First-principles data

HSE06 gives Mn on Ga's site next to Sn on Ga's site in wurtzite GaN (P63mc) (charge +1, spin 2, about C1 symmetry, nucleus: Ga with 4 N at 1.94 to 1.95 Å, 3.12 Å from the atom with the most spin, mean of 2 alike) a nuclear quadrupole coupling constant (NQCC) of gallium-69 of 3.72 MHz, an electric field gradient asymmetry parameter of 0.63, a spin density integrated over the atom's Voronoi cell of 0.011 electrons, a site-projected net spin of s character (PAW sphere) of 0.003 electrons, a p-orbital spin population in the atom's PAW sphere of 0.005 electrons and an integrated d spin density inside the atomic PAW sphere of 0.003 electrons.